Calculated properties

HSE06 run on Sn₂ZnBeAs₄ (100) [#82], 8.6 Å film finished: EA = 3.9 eV
PBEsol run on CdBeHg2Te4 [I-42m] finished: bulk elastic modulus = 46 GPa
r2SCAN run on ZnNaK₂F₆ [#87], Al on the Zn site, 1 in 4 finished: energy of substitution = -8.3 eV
r2SCAN run on SnBe₃Ru₈Cr₄ [#221] finished: bulk elastic modulus = 237 GPa
r2SCAN run on ScNa₂KBr₆ [#146], Ti on the Sc site, 1 in 4 finished: net spin magnetic moment per cell = 1 μB, maximum atom-resolved spin moment = 0.929 μB
HISS run on In2Ga2STe5 [Cm], (010) surface, 6.2 Å film (remark: doubtful: the cells may differ in a second way, such as a distortion that only some of them made, so their differences needn't come from the stated change) finished: ionization potential (IP) = 6.1 eV
PBEsol run on AgRhTe₄ (100) [#10], 5.1 Å film finished: surface energy per unit area = 0.4 J/m^2
r2SCAN run on alpha-Sn, substitutional Pb atom, 1 in 32 finished: cell parameter a = 6.579 Å, mean dopant-site bond length (CN = 4) = 2.901 Å, relative change in mean atomic volume = 0.532 %
PBEsol run on TiZrSi [#139] finished: softest optical mode frequency at q = 0 (negative if unstable) = 139.5 cm⁻¹
SevenNet-0 (machine-learned potential) run on Co₄Nb₂VHf₅ [#139] finished: cell volume per atom = 17 Å3/atom
r2SCAN run on RuGd₇I₁₂ [#148], Br on the I site (site 2 of 2), 4.17% Br finished: net spin magnetic moment per cell = 104 μB, maximum atom-resolved spin moment = 7.259 μB
rVV10 run on HgInCl [I4/mmm], Pb substituting for In, 1 in 10 finished: DOS near EF (about ±0.4 eV) = 0.210 states/eV per atom
r2SCAN run on ordered LaPd₂Ga₀.₅Al₁.₅ [#21], Hf on the La site, 1 in 6 finished: cell parameter a = 6.056 Å, lattice parameter b = 6.294 Å, c = 10.07 Å, mean dopant-site bond length (CN = 18) = 3.322 Å, relative change in mean atomic volume = -2.492 %
HSE06 run on Al₃Cu₃Ni₂ (10-10) [#189], 11.2 Å film finished: work function Φ = 4.5 eV
HSE06 run on TaMoRuPt [Pmmm] finished: theoretical band gap Eg = 0.0 eV
r²SCAN+rVV10 run on ordered Mg₀.₄Zn₀.₆S₀.₈Te₀.₂ (11-20) [#160], 5.9 Å film finished: EA = 3.2 eV